Formula	Space group	System	Theory	Remark	(2+/+) defect level above the top of the valence band [eV]	(+/0) defect level above the top of the valence band [eV]
4H-SiC	P6<sub>3</sub>mc	argon interstitial	G0W0@r2SCAN + r2SCAN relaxation energies	the carriers may be the host's own; a lower state may be missing; the host's gap may be too narrow; not converged with the cell's size; not checked against measurements	1.47	1.67